crystal & case & functional & d(Si–Ge) at the TS (bond formed) [Å] & d(H–Ge) at the TS (bond formed) [Å] & TS bond length of the Si–H bond that is cleaved [Å] & lower bound on the magnitude of the imaginary frequency at the transition state [cm-1] \\
\hline
2×1-reconstructed clean Si(001) & reaction SiHCl3(g) → SiCl3* + H* (dissociative adsorption) at the two atoms of one dimer (bare Ge and bare Ge), lateral cell area of 2.36 nm² & r2SCAN+rVV10 & 2.80 & 1.81 & 1.61 & 95 \\